Relaxed structures from a DFT study of the reaction RuCl4* → RuCl3* + Cl* on Ru/Si-terminated CsCl-type RuSi(110) precovered with 4.1 N(CH3)2 per nm²

They can include metastable forms and reference structures, such as a clean host or a free molecule. Learned potentials proposed many of the starting structures, and made any amorphous part.

A slab (C8H24N4Ru32Si32), relaxed in rev-vdW-DF2 with the first 32 atoms held:
100
Lattice="10.1525 0 0 -3.3842 9.5719 0 0 0 25" pbc="T T F"
Ru 0.846 1.196 6
Si 3.384 1.196 6
Ru 5.922 1.196 6
Si 8.46 1.196 6
Si 0 3.59 6
Ru 2.538 3.59 6
Si 5.076 3.59 6
Ru 7.614 3.59 6
Ru -0.846 5.982 6
Si 1.692 5.982 6
Ru 4.23 5.982 6
Si 6.768 5.982 6
Si -1.692 8.375 6
Ru 0.846 8.375 6
Si 3.384 8.375 6
Ru 5.922 8.375 6
Si 0 0 8.072
Ru 2.538 0 8.072
Si 5.076 0 8.072
Ru 7.614 0 8.072
Ru -0.846 2.393 8.072
Si 1.692 2.393 8.072
Ru 4.23 2.393 8.072
Si 6.768 2.393 8.072
Si -1.692 4.786 8.072
Ru 0.846 4.786 8.072
Si 3.384 4.786 8.072
Ru 5.922 4.786 8.072
Ru -2.538 7.179 8.072
Si 0 7.179 8.072
Ru 2.538 7.179 8.072
Si 5.076 7.179 8.072
Ru 4.254 5.997 10.032
Ru 5.922 8.372 10.037
Ru 0.906 1.179 10.089
Ru 5.903 1.24 10.12
Ru 2.538 3.56 10.05
Ru 7.642 3.598 10.065
Ru -0.845 6.012 10.099
Ru 0.803 8.42 10.098
Si 3.398 8.367 10.14
Si 8.501 1.183 10.214
Si -0.001 3.572 10.169
Si 5.055 3.627 10.216
Si 1.737 5.935 10.177
Si 6.785 6.004 10.16
Si -1.723 8.407 10.232
Si 3.399 1.236 10.251
Ru 9.316 2.354 12.149
Ru 0.854 4.76 12.111
Ru 5.967 4.844 12.103
Ru 2.557 7.147 12.078
Si 1.72 9.522 12.12
Ru 4.205 9.544 12.107
Si 1.677 2.37 12.193
Ru 4.204 2.563 12.217
Si 0.01 7.136 12.154
Si 5.069 7.177 12.226
Ru 7.58 7.269 12.157
Si -1.677 4.773 12.251
Ru -0.73 9.555 12.355
Si 6.753 2.314 12.472
Si 3.376 4.897 12.912
Si 6.591 9.522 13.004
N 5.844 2.3 14.086
H 6.154 4.394 14.344
N -0.623 9.558 14.365
H 5.181 0.317 14.539
N 3.239 5.098 14.678
N 9.724 0.008 14.757
H 9.102 2.02 14.784
H 1.43 4.016 14.775
H 0.737 7.992 14.838
C 5.842 1.091 14.942
H 1.708 1.72 14.898
H 3.453 1.937 14.867
C 6.051 3.472 14.949
H 4.922 6.342 14.886
H -0.967 7.537 14.871
H 6.849 0.659 15.039
C 2.659 1.209 15.128
H 6.872 7.57 15.065
C -0.278 8.371 15.109
C 2.062 4.66 15.406
C 4.023 6.046 15.442
C 9.368 1.209 15.487
H 6.974 3.362 15.551
H 5.188 3.609 15.619
C 6.6 8.466 15.646
H 1.442 5.523 15.726
H 3.446 6.967 15.668
H 5.467 1.356 15.945
H 0.046 1.567 16.125
H 2.701 1.013 16.215
H 8.509 1.022 16.159
H -0.296 8.552 16.198
H 2.347 4.096 16.318
H 5.706 8.238 16.257
H -2.723 8.688 16.345
H 4.343 5.608 16.409
